Simulation summary

With PBE, we obtain for tetragonal MnFeNi6 [P4/mmm] ((110) plane strained biaxially by +1.2%) a density of states within about 0.2 eV of the Fermi level of 0.718 states/eV per atom, a spin polarisation near the Fermi level of -42.18 %, a largest spin moment on one atom of 3.315 μB, an energy relative to the unstrained cell of 3.451 meV/atom and a mean in-plane stress, positive in tension of 4.537 GPa. Calculations on β-Bi2Pd ((001) plane strained biaxially by +2.4%) with r2SCAN+rVV10 yield a density of states within about 0.2 eV of the Fermi level of 0.388 states/eV per atom, a mean Fermi velocity of 8.721 10⁵ m/s, an energy relative to the unstrained cell of 8.500 meV/atom and a mean in-plane stress, positive in tension of 2.366 GPa. With PBEsol, we obtain for rhombohedral LiMnOS [R3m] (at a pressure of 8 GPa) a density of states within about 0.2 eV of the Fermi level of 0.278 states/eV per atom, a mean Fermi velocity of 2.386 10⁵ m/s, a spin polarisation near the Fermi level of -35.36 % and a largest spin moment on one atom of 2.011 μB. Calculations on Li2AuBi [F-43m] with WC yield a density of states within about 0.2 eV of the Fermi level of 0.132 states/eV per atom. Calculations on trigonal Si3Ge2Sn [P3m1] (under uniaxial strain of +0.5% in the [0001] direction) with PBEsol yield a density of states within about 0.2 eV of the Fermi level of 0.086 states/eV per atom. With PBE, we obtain for Pb2HgSeTe2 [P-3m1] (remark: doubtful) a density of states within about 0.2 eV of the Fermi level of 0.101 states/eV per atom. Calculations on AgCu2Al3 [P2/m] (+2.25% shear strain between [100] and [010]) with PBEsol yield a density of states within about 0.2 eV of the Fermi level of 0.313 states/eV per atom and an energy relative to the unstrained cell of 0.726 meV/atom. With PBEsol, we obtain for rhombohedral Hg4Sb [R-3m] (at a pressure of 1.5 GPa) a density of states within about 0.2 eV of the Fermi level of 0.369 states/eV per atom. With LAK, we obtain for tetragonal InNaO [P4/mmm] a density of states within about 0.2 eV of the Fermi level of 0.171 states/eV per atom and a mean Fermi velocity of 7.640 10⁵ m/s. Calculations on orthorhombic NbMoSi4 [Cmmm] with PBEsol yield a density of states within about 0.2 eV of the Fermi level of 0.285 states/eV per atom, a shear modulus (Hill average) of 159.7 GPa and a Young's modulus (Hill average) of 378.3 GPa. With r2SCAN+D3(BJ), we obtain for monoclinic ZrPtAs2Cl2 [P2/m] (at a pressure of 6 GPa) a density of states within about 0.2 eV of the Fermi level of 0.315 states/eV per atom. With PBE, we obtain for rock salt YSe (at a pressure of 1 GPa) a density of states within about 0.2 eV of the Fermi level of 0.511 states/eV per atom and a mean Fermi velocity of 8.252 10⁵ m/s.